Calculated properties

According to r²SCAN, ordered Cu₂Te₂.₅Se₀.₅ [Pmmn, orthorhombic] has a resistivity ρ at 300 K of 79.7 μΩ·cm.
At the r²SCAN level, Ca₂InN [Cmcm, orthorhombic] shows a resistivity ρ at 300 K of 103.4 μΩ·cm.
According to r²SCAN, Ti₄GeN₃ [P6₃/mmc, hexagonal] has a resistivity ρ at 300 K of 32.2 μΩ·cm.
According to r²SCAN, Ti₆HgB₈C [R3m, rhombohedral] has a resistivity ρ at 300 K of 12.1 μΩ·cm.
According to GGA-PBEsol, CoNiBe₂ [Fm3̄m, cubic] has a resistivity ρ at 300 K of 3.7 μΩ·cm.
At the r²SCAN level, Sc₄GeS₃ [P4/mmm, tetragonal] shows a resistivity ρ at 300 K of 39.5 μΩ·cm.
According to GGA-PBEsol, Nb₃Tc₄Ga₂ [I4/mmm, tetragonal] has a resistivity ρ at 300 K of 16.6 μΩ·cm.
At the r²SCAN level, ordered Hf₀.₅Ti₀.₅B₂ [P6/mmm, hexagonal] shows a resistivity ρ at 300 K of 5.9 μΩ·cm.